{"compound": "SnPb5S3Te3", "space_group": "Cm", "method": "PBEsol", "formation energy from the elements [eV/atom]": -0.40}